Simulation summary

[ωB97M-V/C-PCM//B3LYP-D4] oxidation of the Si–H bond in the silicon cluster model SiH(SiH3)F–H by HO2⁻ in aqueous solution, 3 further explicit waters, etchant at 1 mol/L, multistep oxidation (remark: this method missed its lab check; probably too high, as this functional overestimates saddles with a long O-O bond): Gibbs energy barrier at 25 °C (largest rise from the reactants or any minimum reached first) = 78.1 kJ/mol, log10 of the Eyring rate per bond in s⁻¹ (25 °C, 1 mol/L of etchant) = -0.9